Computed values

When a C atom (bonded to H and 2 O) of intact adsorbed HCOOH on clean Cu(111) (coverage 1.14 per nm²) is calculated with r2SCAN+rVV10, the C–H bond length is 1.10 Å, the distance from C to its nearest bonded O neighbour is 1.22 Å, the largest bonded C–O distance is 1.31 Å and the height above the topmost non-hydrogen atom of the adsorbate-free surface is 3.1 Å.
We ran HISS on a vacant N site near the interface of Si₃N₄ on both polar faces of GaN (5.3 Å into the amorphous Si3N4 from interface 2, the N face, (000-1), of GaN against Si3N4, at a site bonded to 3 Si) (remark: one site in one model; includes a wider rearrangement of the stack; the defect moves or rebonds away from this site; not converged with the cell's size; the same calculation in HSE06 missed its lab check) and found that its effective electron correlation energy, U_eff, of the defect in charge state +2 is -0.91 eV.
When gaseous mmp (name: 1-methoxy-2-methyl-2-propoxyl radical) is calculated with binary-encounter-Bethe (BEB) theory on Hartree-Fock orbitals with an ωB97M-V threshold (remark: not checked against measurements), the energy of the electron-impact ionisation cross-section maximum is 84 eV.
When Li on W's site at the top of the slip by 1/2[1-11] on (110) in cubic W [No. 229] is calculated with RPBE on r2SCAN geometries (remark: not checked against measurements; the reference site may not be converged), the E_seg at the site nearest the fault plane, negative for binding is -0.499 eV.
We ran transition-state theory with Eckart tunneling on ωB97M-V//ωB97X-D3(BJ) on the gas-phase reaction Mo(cyclo[CH2CHCHCHCHCHCH])(CO)2 + C6H5OH → MoH(cyclo[CH2CHCHCHCHCHCH])(OC6H5)(CO)2 (second reactant: a molecular model of a phenolic hydroxyl; surface modeled: an oxidised carbon mask, or a resist) (remark: not checked against measurements) and found that its common logarithm of the high-pressure limiting rate coefficient in cm³ molecule⁻¹ s⁻¹ at 100 °C is -16.7, its common logarithm of the high-pressure limiting rate coefficient in cm³ molecule⁻¹ s⁻¹ at 200 °C is -16.6, its common logarithm of the high-pressure limiting rate coefficient in cm³ molecule⁻¹ s⁻¹ at 300 °C is -16.5 and its common logarithm of the high-pressure limiting rate coefficient in cm³ molecule⁻¹ s⁻¹ at 400 °C is -16.4.
When an O atom (in C4O4W; bonded to C, and to Rh of the surface) of reacted W(CO)6 (split into C4O4W (on Rh) and 2 × CO (on Rh)) on clean Rh(111) (coverage 1.01 per nm²) is calculated with r2SCAN+rVV10 (remark: other products may be lower), the O–C bond length is 1.21 Å, the O–Rh bond length to the surface is 2.18 Å and the height above the topmost non-hydrogen atom of the adsorbate-free surface is 2.1 Å.
We ran r2SCAN with half a core hole on an O atom (of a hydroxyl; neighbours Ga at 1.95 Å (which has 4 O), In at 2.31 Å (5 O), In at 2.37 Å (5 O); H at 0.983 Å; 0.98 Å from the defect) at interstitial H (charge +1; as a hydroxyl; nearest metals Ga at 2.4 Å, Ga at 2.6 Å, In at 2.7 Å, In at 2.8 Å and In at 2.8 Å) in amorphous InGaZnO₄ (a-InGaZnO₄) (remark: such values missed their lab check; a learned potential made the glass) and found that its E_onset(with defect) − E_onset(without defect) for the same atom's O K-edge absorption is 2.18 eV and its shift in the center of gravity of the O K-edge absorption relative to the same atom without the defect is 1.28 eV.
We ran optB88-vdW on rev-vdW-DF2 geometries on an ordered monolayer of the sulfonic acid C18H38O3S (R-SO3H → RSO3* + H*, R = octadecyl, H* on a surface anion) on bare Cu2O(111) (3.23 molecules per nm², 1 per cell) (remark: not checked against measurements; a non-stoichiometric surface may be more stable; includes a rearrangement of the surface) and found that its reaction energy per molecule relative to the uncoated surface and gas-phase molecules (negative = favorable) is -4.18 eV.